Formula; Symmetry; Case; Theory; Remark; Result
4H-SiC; P63mc; Si on C's site next to interstitial H, 4H polytype, charge +1, on the C site with 4 Si at 1.89 Å, atom: Si with 4 C at 1.88 to 1.91 Å, 2.6 Å from the defect; HSE06 ΔSCF on r2SCAN geometries; "such values missed their lab check; the frozen core may make Si's shifts 10 to 20% too large"; "ΔEB(Si 2p) relative to the same site in the perfect lattice 0.54 eV; Si 2p core-level binding energy shift relative to the average over Si sites in the perfect crystal 0.53 eV"
CH3F(ads) → CH3(ads) + F(ads) on Si-terminated PtSi(011) (axes b < a < c); -; -; rev-vdW-DF2; -; "C-F separation at the saddle point for the dissociating bond 1.82 Å; magnitude of the imaginary frequency at the transition state in the rigid-slab approximation 420 cm-1; Q_ads^TS (Bader, net) -0.34 e; ZPE difference between transition state and initial state -0.08 eV"
amorphous In-Zn oxide (In:Zn = 2:1); -; "In atom (bonded to 5 O; to 6 O without the defect; 3.79 Å from the defect) at interstitial H (charge -1; as a hydroxyl; nearest metals Zn at 2.5 Å, Zn at 2.6 Å, In at 2.6 Å, In at 2.6 Å and In at 2.8 Å)"; DFT-r2SCAN; "not checked against measurements; a learned potential made the glass; it may ionize in a larger cell; metals trap two of the electrons, and in HSE06 such forms are almost never as stable as charge +1; includes a lasting rearrangement of the glass; without the cell's charged background, about 0.2 eV higher per unit of positive charge; with the core hole its sign may differ"; "In 1s binding energy shift in the initial-state approximation, relative to the In mean in the pristine film -0.18 eV; In 1s BE shift (initial state only, same atom, defective minus pristine) -0.30 eV"
monoclinic HfO2; -; Ti_Hf center, charge -2, spin 1, about C1 symmetry, nucleus: O with 3 Hf at 2.09 to 2.21 Å and 1 Ti at 2.26 Å, 2.26 Å from the atom with the most spin; DFT-HSE06; -; "¹⁷O HFC principal value Aii (lowest in magnitude) -1.15 MHz; ¹⁷O principal hyperfine coupling constant (middle by magnitude) 1.91 MHz; ¹⁷O A-tensor eigenvalue of largest magnitude 3.18 MHz; A_iso^core(¹⁷O) 0.37 MHz"
charge-compensated La/Si co-doped polar orthorhombic ZrO2 (Pca2_1) with La on 12.5% and Si on 6.25% of cation sites and vacancies on 3.12% of O sites; -; stress-free, one quasi-random Zr26La4Si2O62 cell, single domain, axis 1 the long one and 3 along the polarization as counted from fluorite; r2SCAN+rVV10; "not checked against measurements; the polar phase is strongly distorted"; "piezoelectric stress constant e31 -1.87 C/m²; piezoelectric stress constant e32 -0.91 C/m²; piezoelectric stress constant e15 -0.07 C/m²; piezoelectric stress constant e24 0.44 C/m²"
gas-phase dissociation Ti(MeCp)F3 → Ti(MeCp)F2 + F; -; -; r2SCAN-D4//ωB97X-D3(BJ); not checked against measurements; dissociation energy at 0 K 5.66 eV
wurtzite-type AlN with yttrium substituted on 33.3% of the cation sites; -; (0001) film at +2% biaxial strain, one quasi-random Al32Y16N48 cell; r2SCAN+rVV10; the same calculation in HSE06 missed its lab check; calculated energy band gap (counting any defect levels) 3.0 eV
the reaction SiIN(C(CH3)(NCH3))(CH3)* → SiN(C(CH3)(NCH3))(CH3)* + I* on Ni/Si-terminated NiSi(111); -; -; harmonic transition-state theory on RPBE//rev-vdW-DF2; the surface itself rearranges; "decadic logarithm of the forward rate coefficient in s⁻¹ at 200 °C 9.3; decadic logarithm of the forward rate coefficient in s⁻¹ at 300 °C 9.8; decadic logarithm of the forward rate coefficient in s⁻¹ at 400 °C 10.1; log10 of the reverse rate constant in s⁻¹ at 300 °C, per site at unit coverages 1.1"
aqueous conversion of [Y(HO2)(H2O)6]²⁺ (distorted dodecahedral, singlet, ligand bound by 1 O and 1 OH, protonated at coordinated O) to [Y(HO2)(H2O)8]²⁺ (capped square antiprismatic, singlet, ligand bound by 1 O, protonated at O); -; "balanced by liquid water; ligand, in any protonation state: peroxide"; PBE0-D3(BJ)/SMD//B3LYP-D4 with no outer waters; not checked against measurements; standard Gibbs free energy change at 25 °C 43.5 kJ/mol
an extra Cu atom in amorphous Na2Si2O5; -; mean over cells' lowest sites; r2SCAN+rVV10 on r2SCAN geometries; "not checked against measurements; a learned potential made the glass"; "E(+/2+) - E_VBM 0.94 eV; E(-/+) - E_VBM 3.41 eV"
OH-terminated amorphous Al2O3 (7.2 OH nm⁻²); -; reaction O-H* + BuCCH → O-(BuCCH·H)* (BuCCH = 1-hexyne), 1.11 nm² cell; r2SCAN+rVV10; "this method missed its lab check on barriers; one patch of a glass that a learned potential made; other bonds change too; the slab has a lower form"; ΔETS (vs. separated reactants) 0.53 eV
bulk solid phase of CuCl2; C2/m; etch reaction CuCl2(s) + 2 CO(g) → CuCl2(CO)2(g); HSE06-D3(BJ)//r2SCAN+rVV10; only r2SCAN+rVV10 has a lab check's verdict; ΔE_rxn per atom removed (overall reaction) 1.14 eV
C diffusion along the Σ5 (310)[001] symmetric tilt grain boundary in bcc Nb; -; -; DFT-PBEsol; the same calculation in r2SCAN missed its lab check; "relative stability of substitutional C (energy above the lowest-energy C state there) 2.05 eV; energy of the C interstitial relative to the lowest-energy C configuration there 0.00 eV"
gas-phase dissociative electron attachment e⁻ + As(tBu) → As⁻ + tBu; -; -; PBE0-D3(BJ)//ωB97X-D3(BJ); not checked against measurements; thermodynamic threshold energy at 0 K 1.24 eV
HfO2/SiO2/Si0.75Ge0.25(001) (channel strained to Si); -; "Ge atom (bonded to 4 Si at 2.38 to 2.39 Å; 7.3 Å into the Si0.75Ge0.25 from the Si0.75Ge0.25/SiO2 interface at the channel's lower face) in a stack"; HSE06 ΔSCF; "atoms' shifts narrowly missed their lab check; one small model of the interface; the alloy is an ordered stand-in"; Ge 2p core-level shift with respect to the mean binding energy in the Si0.75Ge0.25 interior -0.01 eV
amorphous WO3 surface bearing 4.1 OH groups per square nanometer, a model of the native oxide on W metal; -; reaction O-H* + Ru(C6H6)(chd) → O-Ru(C6H6)(chd·H)* (Ru(C6H6)(chd) = (benzene)(1,3-cyclohexadiene)ruthenium), 1.46 nm² cell, gas at 10 Pa; transition-state theory on HSE06-D3(BJ)//r2SCAN+rVV10; "r2SCAN+rVV10 missed its lab check on sticking probabilities; a lower path may exist; one patch of a glass that a learned potential made; the product can fall back, so it assumes a further step that takes 1 s; the saddle may be that of another motion"; "log10(r_net / s⁻¹) per site at 150 °C, competing reactions neglected -2.0; log10(r_net / s⁻¹) per site at 250 °C, competing reactions neglected -4.6; log10(r_net / s⁻¹) per site at 350 °C, competing reactions neglected -6.3; log10(r_net / s⁻¹) per site at 450 °C, competing reactions neglected -7.6"
polar orthorhombic (Pca21) ZrO2 with Ni on 9.38% of the cation sites and compensating vacancies on 4.69% of the O sites; -; stress-free, one quasi-random Zr29Ni3O61 cell, uniform polarization reversal with oxygen crossing the cation planes, through Pbcm; HSE06 on r2SCAN+rVV10 geometries; not checked against measurements; ferroelectric switching energy barrier 168.6 meV per formula unit
surface-bound SiH2Cl2 on silicon-terminated C54-TiSi2(111); -; -; rev-vdW-DF2; some starts fell apart, so it may be short-lived; "ΔE_ZPE,ads -0.05 eV; Bader charge on the adsorbate (net) -0.55 e; work-function difference between the surface with and without the adsorbate, one adsorbate per 1.36 nm² 0.52 eV; highest harmonic wavenumber of the adsorbate 2076 cm-1"
pair of neutral As and Mo atoms in vacuum; -; lowest electronic state found, head-on collision, by centre-of-mass energy; scalar-relativistic PBE0; not checked against measurements; "minimum interatomic separation R_min in a collision at 1 eV 1.813 Å; minimum interatomic separation R_min in a collision at 3 eV 1.735 Å; minimum interatomic separation R_min in a collision at 10 eV 1.583 Å; minimum interatomic separation R_min in a collision at 30 eV 1.380 Å; minimum interatomic separation R_min in a collision at 100 eV 1.109 Å; minimum interatomic separation R_min in a collision at 300 eV 0.858 Å"
Pt(111)/w-AlN(0001)/Pt(111) capacitor in short circuit; -; 12 cation planes thick, fcc Pt strained to fit the film, abrupt single-domain model; r2SCAN+rVV10; "not checked against measurements; an electrode reconstructed"; "zero-field out-of-plane polarisation of the structure at the film centre, referenced to the layered hexagonal structure 135.1 μC/cm²; electric displacement field at the center of the film 135.0 μC/cm²; mid-film strain along the film normal, referenced to bulk with identical in-plane lattice constants 0.0 %"
amorphous indium gallium zinc oxide with an atomic ratio of In:Ga:Zn = 1:4:1; -; "O atom (bonded to 2 In and 1 Ga; 3.84 Å from the defect) at interstitial H (charge -1; as a hydroxyl; nearest metals Ga at 2.4 Å, Ga at 2.4 Å, Ga at 2.5 Å, In at 2.7 Å and In at 2.9 Å)"; DFT-r2SCAN; "not checked against measurements; a learned potential made the glass; metals trap two of the electrons, and in HSE06 such forms are almost never as stable as charge +1; includes a lasting rearrangement of the glass; without the cell's charged background, about 0.2 eV higher per unit of positive charge; with the core hole its sign may differ"; "O 1s binding energy shift in the initial-state approximation, relative to the O mean in the pristine film -0.20 eV; O 1s BE shift (initial state only, same atom, defective minus pristine) -0.07 eV"
wurtzite AlN with 8.33% Mg and 8.33% Si on the cation sublattice; -; (0001) film at +2% biaxial strain, one quasi-random Al40Mg4Si4N48 cell, single domain; r2SCAN+rVV10; not checked against measurements; "piezoelectric stress constant e33 1.91 C/m²; piezoelectric stress constant e31 -0.48 C/m²; piezoelectric stress constant e15 -0.18 C/m²; effective piezoelectric stress coefficient e31,f of a clamped film -1.13 C/m²"
Al_In with added H near the a-Al2O3/a-In3GaZn2O8 interface; -; 0.1 Å into the amorphous Al2O3 from interface 1; HISS; "one site in one model; includes a wider rearrangement of the stack; not checked against measurements"; passivation reaction energy referenced to H2 molecules, with the Fermi level at mid-gap of amorphous In3GaZn2O8 (negative = exothermic) -2.37 eV
the gas-phase dissociation Rh(OAc)⁺ → Rh + OAc⁺ (rearranged); -; -; ωB97M-V//ωB97X-D3(BJ); "not checked against measurements; a ground state's spin is unsure; an atom's spin-orbit lowering may be too small"; dissociation energy at 0 K 3.56 eV
amorphous indium gallium zinc oxide with an atomic ratio of In:Ga:Zn = 2:3:1; -; "O atom (neighbours Zn at 1.97 Å (which has 4 O), In at 2.13 Å (5 O), In at 2.25 Å (6 O), In at 2.49 Å (4 O); 2.1 Å from the defect) at an O vacancy (charge +1; the missing O was bonded to 2 In and 1 Ga; nearest metals In at 1.7 Å, Ga at 1.8 Å, In at 2.5 Å, Ga at 2.9 Å and Zn at 3.0 Å)"; HSE06 on r2SCAN geometries; "not checked against measurements; a learned potential made the glass; this form is never the stable one in HSE06"; "isotropic ¹⁷O hyperfine constant a_iso -85.0 MHz; principal ¹⁷O HFCC (smallest in magnitude) -72.0 MHz; principal ¹⁷O hyperfine coupling constant of intermediate magnitude -72.0 MHz; principal ¹⁷O HFCC (largest in magnitude) -112 MHz"
Si; -; C_Si center, in its lowest form at each charge; DD-r2SCAN; -; "Ω_rel at q = 0 -25.2 Å^3; dE_f/dε for biaxial strain in the (001) plane, tension positive, q = 0 197 meV/%; strain coefficient of the formation energy for uniaxial stress along [110], tension positive, charge state q = 0 92 meV/%"
single Ag adatom at a close-packed step on Ag(100); -; -; transition-state theory on RPBE with r2SCAN+rVV10's prefactor; the same calculation in r2SCAN+rVV10 missed its lab check on barriers; "step-edge diffusion hop rate per path along the lower side of the step at 25 °C 4.9e+08 s⁻¹; step-edge diffusion hop rate per path along the lower side of the step at 100 °C 2.7e+09 s⁻¹; step-edge diffusion hop rate per path along the lower side of the step at 250 °C 1.9e+10 s⁻¹; step-edge diffusion hop rate per path along the lower side of the step at 400 °C 5.8e+10 s⁻¹"
anatase TiO2 with 2 Al for Ti and 2 interstitial Li in 8 formula units; -; lowest arrangement found, stress-free; r2SCAN+rVV10; "this method missed its lab check; these methods wrongly put other TiO2 phases below rutile"; energy relative to rutile -66.3 meV per formula unit
a 4-layer stack of WSe2 in AbA CaC AbA BcB stacking; -; sites lettered from the bottom, anions in capitals; r2SCAN+rVV10; -; "interlayer spacing between layers 1 and 2 from the bottom (nearest atomic planes) 3.282 Å; interlayer spacing between layers 2 and 3 from the bottom (nearest atomic planes) 3.277 Å; interlayer spacing between layers 3 and 4 from the bottom (nearest atomic planes) 3.281 Å"
initially clean Ni(100) after adsorption of 8.3 S atoms per nm²; -; reaction S(g) → S(surface), 0.96 nm² cell; r2SCAN+rVV10; this method missed its lab check; mean differential reaction energy over the range from zero to this coverage -5.73 eV
bixbyite In2O3; -; (O_i + Ga_In) complex, charge +2, on the In site with 6 O at 2.13 to 2.23 Å, atom: O with 2 O at 1.45 to 1.46 Å and 1 Ga at 1.94 Å, part of the defect; HSE06 ΔSCF on r2SCAN geometries; such values missed their lab check; O 1s core-level binding energy shift from the defect-free crystal 6.44 eV
InGaZnO4 in a low-density amorphous state at 5.53 g/cm³; -; O atom (neighbours Ga at 1.85 Å (which has 5 O), Ga at 1.87 Å (4 O), In at 2.19 Å (5 O)), defect-free, quenched sample 5; DFT-r2SCAN; "not checked against measurements; a learned potential made the glass"; O 1s binding energy shift in the initial-state approximation, relative to the O mean in the pristine film -0.22 eV